Computed values

r2SCAN run on Hf-Ti-Ga compound Hf2Ti3Ga4 in Cmcm finished: density = 8.37 g/cm³, energy above competing phases = 60 meV/atom, cohesive energy = 4.74 eV/atom, states at Fermi level = 0.60 per eV per atom
r2SCAN with independent particles and HSE06's gap, at 589 nm run on MgZrF6 in Fm-3m, gap: HSE06, wavelength: 589, thickness: 500 finished: refractive index at 589 nm, if that lies below the direct gap = 1.41, birefringence at 589 nm, if that lies below the direct gap = 0.000